compound  space group  method  result
cesium orthoborate (Cs₃BO₃)  P6₃/m  DD-RSH-CAM with spin-orbit coupling  computed Eg 5.18 eV
LuNaSi₂O₆  C2/c  r²SCAN  magnetization M 0.00 Bohr magnetons per atom
1T-HfSe2  P-3m1  r²SCAN  atomic volume 26.6 A^3/atom
HfSe2S  Pnma  r2SCAN+rVV10  ΔEf -1.27 eV/atom
NdRhSn  P-62m  GGA-PBE  atomic volume 22.6 A^3/atom
MoNaS₂  P1̄  HSE  computed smallest direct gap 1.51 eV
IrErGe  Pnma  GGA-PBE  theoretical density 12.90 g/cc; energy relative to the most stable decomposition products -37 meV atom⁻¹; density of states at the Fermi level 0.34 per eV per atom
SnHfO₄  P2/c  r2SCANh  atomic volume 12.0 A^3/atom
Cu₃Mg₂Gd  P4/mmm  r²SCAN  magnetization M 0.00 Bohr magnetons per atom
TaHfGd₂N₄  P2/m  GGA-PBE  magnetization M 1.71 Bohr magnetons per atom
NaNi3BAs  P6/mmm  r²SCAN  magnetization M 0.00 Bohr magnetons per atom
Ti₃La₂O₉  P4/mmm  r2SCAN+U  ΔEf -3.56 eV/atom